Computed values

Q: What does PBE+D3(BJ) give for an As_Te center (6-fold site) in InSbSTe₂ in #160 (on 1 of 14 sublattice sites)?
A: The energy of substitution is 0.77 eV.

Task: estimate the r²SCAN result for a Hf_Ti center (site 3 of 3) in Ti₃Co₄Al₅ in #6 (on 1 of 6 sublattice sites) (remark: doubtful: it includes the strain energy of another functional's geometry).
Answer: energy of substitution 0.24 eV

Task: estimate the r²SCAN result for a Ge_Al center in In₃AlN₄ in #6 (on 1 of 4 sublattice sites).
Answer: energy of substitution 3.07 eV

Q: What does GGA-PBE give for Sn substituting for Al (site 5 of 6) in Al6As4PSb in Cm (1 in 12) (remark: doubtful)?
A: The energy of substitution is 1.47 eV.

Task: estimate the r²SCAN+rVV10+SOC result for an Al_Si center (site 1 of 2) in HfSiC₂ in #156 (on 1 of 8 sublattice sites) (remark: doubtful: it includes the strain energy of another functional's geometry).
Answer: energy of substitution 1.04 eV

Q: What does r²SCAN give for N substituting for O (site 3 of 3) in Ge3SiO8 in Cmmm (1 in 16)?
A: The energy of substitution is 4.29 eV.

Q: What does GGA-PBEsol give for a Se_S center in Sn₂STe in #166 (on 1 of 7 sublattice sites)?
A: The energy of substitution is 0.02 eV.

Q: What does GGA-PBEsol give for a Ge_As center (8-fold site) in Hf₂SiAs₃ in #115 (on 1 of 12 sublattice sites)?
A: The energy of substitution is 0.20 eV.

Q: What does revTPSS give for a Ga_Si center in FeSi-type ruthenium monosilicide (on 1 of 16 sublattice sites) (remark: doubtful: it includes the strain energy of another functional's geometry)?
A: The energy of substitution is 0.81 eV.

Q: What does MACE-MPA-0+D3(BJ) (machine-learned potential) give for a Ti_Nb center in Ba₃SrNb₂O₉ in #164 (on 1 of 4 sublattice sites)?
A: The energy of substitution is 0.19 eV.

Task: estimate the GGA-PBEsol result for a Ga_Si center in PbSiGe₂ in #115 (on 1 of 8 sublattice sites).
Answer: energy of substitution -0.31 eV

Task: estimate the GGA-PBE result for an O_N center in ScInN₂ in #166 (+1.2% (0001) biaxial strain ({111} of the parent cubic lattice), 1 out of 14 replaced) (remark: doubtful: it includes the strain energy of another functional's geometry).
Answer: energy of substitution -1.61 eV

Task: estimate the GGA-PBEsol result for a Nb_Zr center (site 1 of 2) in HfZr₃O₈ in #121 (on 1 of 12 sublattice sites).
Answer: energy of substitution 3.37 eV

Q: What does PBE+D3 give for Ge substituting for Sb in BiSbSeTe2 in R3m (1 in 7) (remark: doubtful: it includes the strain energy of another functional's geometry)?
A: The energy of substitution is 0.36 eV.

Task: estimate the MACE-MPA-0 (machine-learned potential) result for a Cd_Zn center in Hf₂CuZnSi₄ in #115 (on 1 of 4 sublattice sites).
Answer: energy of substitution 1.13 eV

Task: estimate the rev-vdW-DF2 result for a Sb_Se center (site 5 of 5) in Pt₃SSe₅ in #8 (on 1 of 15 sublattice sites).
Answer: energy of substitution 0.02 eV

Q: What does SevenNet-0+D3(BJ) (machine-learned potential) give for Al substituting for Zn in MgZnO2 in P-4m2 (1 in 8)?
A: The energy of substitution is -2.79 eV.

Task: estimate the WC result for a Si_Ga center (site 2 of 3) in In₂Ga₃PAs₄ in #8 (on 1 of 9 sublattice sites) (remark: doubtful: it includes the strain energy of another functional's geometry).
Answer: energy of substitution 1.04 eV

Task: estimate the SevenNet-0 (machine-learned potential) result for a Pb_Ti center (next to 1 C and 5 N) in Hf₃Ti₃C₂N₄ in #8 (on 1 of 9 sublattice sites).
Answer: energy of substitution 6.61 eV

Task: estimate the r²SCAN result for a Sb_Se center in Cd₂SSe in #115 (on 1 of 8 sublattice sites).
Answer: energy of substitution 2.68 eV

Task: estimate the GGA-PBE result for a Ga_Ge center in V₆OsGe in #200 (on 1 of 4 sublattice sites).
Answer: energy of substitution 0.39 eV

Task: estimate the DFT-LDA result for N substituting for C (next to 2 C and 2 Si) in SiC in Cm (1 in 15).
Answer: energy of substitution -1.58 eV

Task: estimate the MACE-MPA-0 (machine-learned potential) result for an Al_Si center (site 2 of 2) in Si₃As₄ in #159 (on 1 of 12 sublattice sites).
Answer: energy of substitution -0.63 eV

Q: What does r²SCAN give for a B_C center in TiMoC₂ in #166 (on 1 of 14 sublattice sites)?
A: The energy of substitution is 0.21 eV.

Task: estimate the DFT-LDA result for a S_Se center in Mo₂SeTe₃ in #156 (on 1 of 4 sublattice sites) (remark: doubtful: it includes the strain energy of another functional's geometry).
Answer: energy of substitution -0.57 eV

Task: estimate the r²SCAN+rVV10 result for a P_Se center (site 7 of 7) in W₂Mo₂SSe₇ in #8 (on 1 of 14 sublattice sites) (remark: doubtful: it includes the strain energy of another functional's geometry).
Answer: energy of substitution 1.35 eV

Task: estimate the PET-MAD-S 1.6 (machine-learned potential) result for a Zn_Al center in Zr₆AlSn in #200 (on 1 of 4 sublattice sites).
Answer: energy of substitution 0.71 eV

Q: What does r²SCAN give for Cl substituting for O in RuO2 in Pa-3 (1 in 16)?
A: The energy of substitution is 2.89 eV.

Q: What does GGA-PBEsol give for vanadium substituting for titanium in Hf₃TiN₄ in #221 (on 1 of 4 sublattice sites)?
A: The energy of substitution is 1.65 eV.

Q: What does DFT-LDA give for a W_Nb center in SbNbS₄ in #187 (on 1 of 4 sublattice sites) (remark: doubtful: it includes the strain energy of another functional's geometry)?
A: The energy of substitution is 0.95 eV.

Task: estimate the GGA-PBEsol result for a Si_Al center in chalcopyrite copper aluminum selenide (on 1 of 8 sublattice sites) (remark: doubtful: it includes the strain energy of another functional's geometry).
Answer: energy of substitution 2.35 eV

Q: What does PET-OMat-S (machine-learned potential) give for P substituting for S (site 4 of 5) in ZnS in Cm (1 in 15)?
A: The energy of substitution is 2.10 eV.